| compound | space group | theory | result |
|---|---|---|---|
| rhombohedral CsK2Ag3Bi2 | No. 166 | r2SCAN+rVV10 | modulus of the bismuth nuclear quadrupole coupling e²Qq/h 225 MHz; highest-frequency Bi NQR line 37.5 MHz |
| orthorhombic CoPt(NH3)4(C2O4)2·4H2O | No. 23 | r2SCAN+U+rVV10 | modulus of the cobalt nuclear quadrupole coupling e²Qq/h 108 MHz; highest-frequency Co NQR line 23.1 MHz; main component V_zz of the EFG tensor at C 3.71 ×10²¹ V/m²; asymmetry parameter η of the C EFG tensor 0.31 |
| tetragonal CuZnRhF6 | No. 102 | DFT-r2SCAN | modulus of the zinc nuclear quadrupole coupling e²Qq/h 6.43 MHz; highest-frequency Zn NQR line 1.86 MHz; main component V_zz of the EFG tensor at Rh 3.71 ×10²¹ V/m²; asymmetry parameter η of the Rh EFG tensor 0.38 |
| rhombohedral Rb3NaPa3Se8 | No. 166 | r2SCAN+rVV10 | modulus of the sodium nuclear quadrupole coupling e²Qq/h 0.760 MHz; highest-frequency Na NQR line 0.380 MHz |
| hexagonal CaNiAsH2 | No. 194 | DFT-r2SCAN | modulus of the nickel nuclear quadrupole coupling e²Qq/h 7.60 MHz; highest-frequency Ni NQR line 3.80 MHz; main component V_zz of the EFG tensor at As 7.28 ×10²¹ V/m²; asymmetry parameter η of the As EFG tensor 0.00; modulus of the arsenic nuclear quadrupole coupling e²Qq/h 54.7 MHz; highest-frequency As NQR line 27.4 MHz |
| rhombohedral Ba2CuAu6Ga | No. 166 | DFT-r2SCAN | modulus of the copper nuclear quadrupole coupling e²Qq/h 18.5 MHz; highest-frequency Cu NQR line 9.23 MHz; main component V_zz of the EFG tensor at Ga 5.76 ×10²¹ V/m²; asymmetry parameter η of the Ga EFG tensor 0.00; modulus of the gallium nuclear quadrupole coupling e²Qq/h 23.8 MHz; highest-frequency Ga NQR line 11.9 MHz |
| orthorhombic Sr2MgAg2Zn | No. 72 | DFT-r2SCAN | modulus of the zinc nuclear quadrupole coupling e²Qq/h 2.00 MHz; highest-frequency Zn NQR line 0.599 MHz |
| tetragonal BaSr2Mg3 | No. 123 | DFT-r2SCAN | modulus of the strontium nuclear quadrupole coupling e²Qq/h 5.73 MHz; highest-frequency Sr NQR line 0.955 MHz |
| rhombohedral Mo2N (dimolybdenum nitride) | No. 166 | DFT-r2SCAN | modulus of the nitrogen nuclear quadrupole coupling e²Qq/h 0.231 MHz; highest-frequency N NQR line 0.173 MHz |
| monoclinic MgI2·2H2O | No. 12 | r2SCAN+rVV10 | modulus of the oxygen nuclear quadrupole coupling e²Qq/h 9.81 MHz; highest-frequency O NQR line 2.75 MHz; main component V_zz of the EFG tensor at H 3.80 ×10²¹ V/m²; asymmetry parameter η of the H EFG tensor 0.14; modulus of the hydrogen nuclear quadrupole coupling e²Qq/h 0.263 MHz; highest-frequency H NQR line 0.206 MHz |
| monoclinic SrBiCuSe3 | No. 11 | r2SCAN+rVV10 | modulus of the bismuth nuclear quadrupole coupling e²Qq/h 127 MHz; highest-frequency Bi NQR line 21.0 MHz; main component V_zz of the EFG tensor at Cu 2.07 ×10²¹ V/m²; asymmetry parameter η of the Cu EFG tensor 0.17; modulus of the copper nuclear quadrupole coupling e²Qq/h 11.0 MHz; highest-frequency Cu NQR line 5.53 MHz |
| monoclinic MnVO4 | No. 7 | r2SCAN+U | modulus of the vanadium nuclear quadrupole coupling e²Qq/h 8.35 MHz; highest-frequency V NQR line 1.62 MHz |
| Sr2Ir4InSn3 | P-4m2 | DFT-r2SCAN | modulus of the indium nuclear quadrupole coupling e²Qq/h 38.7 MHz; highest-frequency In NQR line 6.46 MHz |
| rhombohedral Ca2LaZn2Ga2 | No. 166 | DFT-r2SCAN | modulus of the lanthanum nuclear quadrupole coupling e²Qq/h 7.05 MHz; highest-frequency La NQR line 1.51 MHz; main component V_zz of the EFG tensor at Zn 8.30 ×10²¹ V/m²; asymmetry parameter η of the Zn EFG tensor 0.00; modulus of the zinc nuclear quadrupole coupling e²Qq/h 24.5 MHz; highest-frequency Zn NQR line 7.34 MHz |
| rhombohedral Cu3ScTe3 | No. 148 | DFT-r2SCAN | modulus of the copper nuclear quadrupole coupling e²Qq/h 7.78 MHz; highest-frequency Cu NQR line 4.43 MHz; main component V_zz of the EFG tensor at Te 7.54 ×10²¹ V/m²; asymmetry parameter η of the Te EFG tensor 0.10 |
| monoclinic Ba2CuMgV2F14 | No. 15 | r2SCAN+U | modulus of the copper nuclear quadrupole coupling e²Qq/h 98.4 MHz; highest-frequency Cu NQR line 49.3 MHz; main component V_zz of the EFG tensor at Mg 1.31 ×10²¹ V/m²; asymmetry parameter η of the Mg EFG tensor 0.44; modulus of the magnesium nuclear quadrupole coupling e²Qq/h 6.32 MHz; highest-frequency Mg NQR line 1.83 MHz |